Calculated properties

formula & space group & method & remark & result \\
\hline
TaW2Mo & F-43m, #216 & EAM (force field) & - & shear modulus (Hill average) 120.7 GPa; Young's modulus (Hill average) 313.9 GPa; elastic constant C11 411.8 GPa; elastic constant C12 187.3 GPa; elastic constant C44 126.7 GPa; Poisson's ratio (Hill average) 0.300 \\
Cs2PtIClBr2 & Pm, #6 & PET-OMat-S (machine-learned potential) & - & shear modulus (Hill average) 4.51 GPa; Young's modulus (Hill average) 11.29 GPa; highest zone-centre vibration of the computed cell 287.5 cm⁻¹; energy of mixing from Cs2PtCl2Br2 and Cs2PtI2Br2 in the Pmm2 structure 1.528 meV/atom; Poisson's ratio (Hill average) 0.251; longitudinal speed of sound in a polycrystal 1.818 km/s \\
Ti4Ta2C5 & C2/m, #12 & PET-OMAD-S (machine-learned potential) & - & shear modulus (Hill average) 153.8 GPa; Young's modulus (Hill average) 370.6 GPa; Poisson's ratio (Hill average) 0.205; longitudinal speed of sound in a polycrystal 7.083 km/s; transverse speed of sound in a polycrystal 4.315 km/s; elastic Debye temperature 634.0 K \\
CoSeBr & C2/m, #12 & rVV10 & doubtful: it relaxed to a cell whose proportions differ from the given one's by over 8% & shear modulus (Hill average) 19.54 GPa; Young's modulus (Hill average) 50.15 GPa; Poisson's ratio (Hill average) 0.284 \\
SrGe2Sb2 & C2/m, #12 & N12 & - & shear modulus (Hill average) 27.55 GPa; Young's modulus (Hill average) 67.28 GPa; Poisson's ratio (Hill average) 0.221; longitudinal speed of sound in a polycrystal 3.647 km/s; transverse speed of sound in a polycrystal 2.182 km/s; elastic Debye temperature 238.6 K \\
TiPtCuAl & F-43m, #216 & PET-OMat-S (machine-learned potential) & - & shear modulus (Hill average) 39.06 GPa; Young's modulus (Hill average) 108.4 GPa; elastic constant C11 174.5 GPa; elastic constant C12 153.0 GPa; elastic constant C44 85.31 GPa; Poisson's ratio (Hill average) 0.387 \\
Cs3RbRhO4 & Cm & MACE-MPA-0 (machine-learned potential) & - & shear modulus (Hill average) 8.69 GPa; Young's modulus (Hill average) 23.01 GPa; highest zone-centre vibration of the computed cell 613.4 cm⁻¹; energy of mixing from Cs4RhO4 and Rb4RhO4 in the C2/m structure 2.045 meV/atom; Poisson's ratio (Hill average) 0.324; longitudinal speed of sound in a polycrystal 2.634 km/s \\
Sc2N & I41/amd & PET-OMAD-S (machine-learned potential) & - & shear modulus (Hill average) 66.26 GPa; Young's modulus (Hill average) 165.2 GPa; elastic constant C11 228.9 GPa; elastic constant C12 56.07 GPa; elastic constant C13 60.90 GPa; elastic constant C33 171.0 GPa \\
RbCdBiBr2Cl4 & C2, #5 & PET-OMAD-S (machine-learned potential) & - & shear modulus (Hill average) 4.62 GPa; Young's modulus (Hill average) 12.34 GPa; highest zone-centre vibration of the computed cell 227.6 cm⁻¹; energy of mixing from RbCdBiBr6 and RbCdBiCl6 in the P312 structure -0.372 meV/atom; Poisson's ratio (Hill average) 0.336; longitudinal speed of sound in a polycrystal 2.218 km/s \\
SrInAlS4 & P4/nbm, #125 & PET-OMat-S (machine-learned potential) & - & shear modulus (Hill average) 16.81 GPa; Young's modulus (Hill average) 42.84 GPa; elastic constant C11 49.65 GPa; elastic constant C12 18.47 GPa; elastic constant C13 15.39 GPa; elastic constant C33 96.45 GPa \\
Ti2Pd2GaSb & I-42d, #122 & SevenNet-0 (machine-learned potential) & - & shear modulus (Hill average) 15.23 GPa; Young's modulus (Hill average) 43.75 GPa; elastic constant C11 132.6 GPa; elastic constant C12 104.1 GPa; elastic constant C13 104.1 GPa; elastic constant C33 134.6 GPa \\
BiIn3Se6 & P21/m & MACE-MPA-0+D3(BJ) (machine-learned potential) & - & shear modulus (Hill average) 13.56 GPa; Young's modulus (Hill average) 35.49 GPa; Poisson's ratio (Hill average) 0.308; longitudinal speed of sound in a polycrystal 2.763 km/s; transverse speed of sound in a polycrystal 1.454 km/s; elastic Debye temperature 162.2 K \\
Ag2Co2TeO6 & C2/m & MACE-MPA-0 (machine-learned potential) & - & shear modulus (Hill average) 21.89 GPa; Young's modulus (Hill average) 59.25 GPa; highest zone-centre vibration of the computed cell 603.5 cm⁻¹; Poisson's ratio (Hill average) 0.353; longitudinal speed of sound in a polycrystal 4.129 km/s; transverse speed of sound in a polycrystal 1.968 km/s \\
NbV3O10 & P1, #1 & SevenNet-0+D3(BJ) (machine-learned potential) & - & shear modulus (Hill average) 48.05 GPa; Young's modulus (Hill average) 123.2 GPa; highest zone-centre vibration of the computed cell 903.0 cm⁻¹; energy of mixing from Nb2O5 and V2O5 in the C2/c structure 5.878 meV/atom; Poisson's ratio (Hill average) 0.282; longitudinal speed of sound in a polycrystal 5.994 km/s \\
Fe3In2Si3 & P-1 & SevenNet-0 (machine-learned potential) & - & shear modulus (Hill average) 33.91 GPa; Young's modulus (Hill average) 94.56 GPa; highest zone-centre vibration of the computed cell 430.0 cm⁻¹; Poisson's ratio (Hill average) 0.394; longitudinal speed of sound in a polycrystal 5.218 km/s; transverse speed of sound in a polycrystal 2.179 km/s \\
PdAuCuSn4 & P2/m, #10 & PET-MAD-S 1.6 (machine-learned potential) & - & shear modulus (Hill average) 25.54 GPa; Young's modulus (Hill average) 69.35 GPa; highest zone-centre vibration of the computed cell 209.1 cm⁻¹; energy of mixing from Pd2CuSn4 and Au2CuSn4 in the R-3m structure -3.513 meV/atom; Poisson's ratio (Hill average) 0.358; longitudinal speed of sound in a polycrystal 3.545 km/s \\
Sc4HfN4 & I4/m, #87 & PET-OMat-S (machine-learned potential) & - & shear modulus (Hill average) 118.8 GPa; Young's modulus (Hill average) 286.7 GPa; elastic constant C11 323.1 GPa; elastic constant C12 71.12 GPa; elastic constant C13 95.31 GPa; elastic constant C33 296.7 GPa \\
Ca3Al2Ge4 & C2/m & DFT (PBEsol) & - & shear modulus (Hill average) 36.22 GPa; Young's modulus (Hill average) 89.30 GPa; Poisson's ratio (Hill average) 0.233; longitudinal speed of sound in a polycrystal 5.133 km/s; transverse speed of sound in a polycrystal 3.030 km/s; elastic Debye temperature 358.2 K \\
CaBi2O6 & P-31m, #162 & DFT (PBEsol) & - & shear modulus (Hill average) 40.48 GPa; Young's modulus (Hill average) 105.0 GPa; elastic constant C11 188.7 GPa; elastic constant C12 98.54 GPa; elastic constant C13 51.87 GPa \\
YCoIr4 & Cmmm, #65 & MACE-MPA-0 (machine-learned potential) & - & shear modulus (Hill average) 77.56 GPa; Young's modulus (Hill average) 207.6 GPa; highest zone-centre vibration of the computed cell 247.9 cm⁻¹; Poisson's ratio (Hill average) 0.339; longitudinal speed of sound in a polycrystal 4.579 km/s; transverse speed of sound in a polycrystal 2.262 km/s \\
Pt4CoNiCu8 & P2/m, #10 & EAM (force field) & - & shear modulus (Hill average) 45.74 GPa; Young's modulus (Hill average) 124.5 GPa; highest zone-centre vibration of the computed cell 279.6 cm⁻¹; energy of mixing from Pt2NiCu4 and Pt2CoCu4 in the R-3m structure 0.091 meV/atom; Poisson's ratio (Hill average) 0.361; longitudinal speed of sound in a polycrystal 3.938 km/s \\
Ta2WB6 & R-3m, #166 & MACE-MPA-0 (machine-learned potential) & - & shear modulus (Hill average) 185.8 GPa; Young's modulus (Hill average) 447.9 GPa; highest zone-centre vibration of the computed cell 841.4 cm⁻¹; energy of mixing from TaB2 and WB2 in the P6/mmm structure -19.33 meV/atom; Poisson's ratio (Hill average) 0.206; longitudinal speed of sound in a polycrystal 6.371 km/s \\
Fe3PdNi6 & P21/m, #11 & EAM (force field) & - & shear modulus (Hill average) 49.51 GPa; Young's modulus (Hill average) 132.7 GPa; Poisson's ratio (Hill average) 0.340; longitudinal speed of sound in a polycrystal 4.789 km/s; transverse speed of sound in a polycrystal 2.357 km/s; elastic Debye temperature 347.4 K \\
VMo2CrN4 & P-6m2, #187 & MACE-MPA-0 (machine-learned potential) & - & shear modulus (Hill average) 183.4 GPa; Young's modulus (Hill average) 474.1 GPa; elastic constant C11 623.8 GPa; elastic constant C12 270.9 GPa; elastic constant C13 229.7 GPa; elastic constant C33 728.2 GPa \\
La2GaAl4Si & Amm2, #38 & PET-MAD-S 1.6 (machine-learned potential) & - & shear modulus (Hill average) 38.09 GPa; Young's modulus (Hill average) 93.75 GPa; highest zone-centre vibration of the computed cell 296.4 cm⁻¹; energy of mixing from La2GaAl5 and La2GaSi5 in the Amm2 structure -19.67 meV/atom; Poisson's ratio (Hill average) 0.231; longitudinal speed of sound in a polycrystal 4.845 km/s \\
MoSeTe & P63mc & rev-vdW-DF2 & - & shear modulus (Hill average) 33.70 GPa; Young's modulus (Hill average) 81.24 GPa; elastic constant C11 149.9 GPa; elastic constant C12 35.32 GPa \\
Cs2HfBr5I & I4mm, #107 & PET-OMat-S+D3(BJ) (machine-learned potential) & - & shear modulus (Hill average) 6.08 GPa; Young's modulus (Hill average) 15.61 GPa; elastic constant C11 21.00 GPa; elastic constant C12 5.69 GPa; elastic constant C13 9.54 GPa; elastic constant C33 16.93 GPa \\
ordered CuAlSe0.5Te1.5 & Cm, #8 & MACE-MPA-0 (machine-learned potential) & - & shear modulus (Hill average) 20.96 GPa; Young's modulus (Hill average) 54.98 GPa; highest zone-centre vibration of the computed cell 340.7 cm⁻¹; Poisson's ratio (Hill average) 0.311; longitudinal speed of sound in a polycrystal 3.920 km/s; transverse speed of sound in a polycrystal 2.051 km/s \\
W4Ni9 & R-3m, #166 & PET-OMat-S (machine-learned potential) & - & shear modulus (Hill average) 96.51 GPa; Young's modulus (Hill average) 256.4 GPa; elastic constant C11 393.4 GPa; elastic constant C12 194.8 GPa; elastic constant C13 155.2 GPa; elastic constant C33 443.6 GPa \\
W8Mo & I4/mmm & EAM (force field) & - & shear modulus (Hill average) 153.6 GPa; Young's modulus (Hill average) 393.9 GPa; elastic constant C11 504.9 GPa; elastic constant C12 199.5 GPa; elastic constant C13 199.0 GPa; elastic constant C33 504.0 GPa \\
MnCo2Ga8 & Cmmm, #65 & PET-OMat-S (machine-learned potential) & - & shear modulus (Hill average) 43.54 GPa; Young's modulus (Hill average) 110.6 GPa; Poisson's ratio (Hill average) 0.271; longitudinal speed of sound in a polycrystal 4.537 km/s; transverse speed of sound in a polycrystal 2.544 km/s; elastic Debye temperature 331.8 K \\
Zn3STe2 & Imm2, #44 & SevenNet-0+D3(BJ) (machine-learned potential) & - & shear modulus (Hill average) 14.14 GPa; Young's modulus (Hill average) 39.23 GPa; Poisson's ratio (Hill average) 0.387; longitudinal speed of sound in a polycrystal 3.794 km/s; transverse speed of sound in a polycrystal 1.629 km/s; elastic Debye temperature 187.2 K \\